Simulation summary

Compound	Symmetry	System	Theory	Remark	Result
YSc2N3	Immm, orthorhombic	[100] axis strained by +1%, remaining dimensions unchanged	PBEsol	without LO-TO splitting	highest phonon wavenumber at q = 0 (without LO–TO splitting) 539 1/cm
Co3Fe	Pm-3m, cubic	-	PBE	-	density of states within about 0.2 eV of the Fermi energy 1.019 states/eV per atom; average band velocity magnitude at E_F 3.125 10⁵ m/s; degree of spin polarisation around E_F -68.08 %; maximum site-projected spin moment 2.605 Bohr magnetons
CsCl-type iron monoaluminide	-	+1.6% equibiaxial strain in (001)	PBE	-	net spin moment 0.36 Bohr magnetons per atom
MgGaAlO4	Imma	-	SCAN	-	calculated electronic band gap 4.61 eV